Calculated properties

IrNbTa2 (space group Fm-3m), V_Ir (q = 0) center, 32-atom host supercell by DFT-r2SCAN -> mean outward relaxation of the nearest neighbours around the defect -0.046 angstrom, max. displacement of host atoms 0.046 angstrom